Simulation summary

compound; space group; case; functional; remark; γ_surf [J/m²]
NbW4Mo; Cmm2; (100) face, 9.5 Å film; HSE06; doubtful: it includes the strain energy of another functional's geometry; 4.1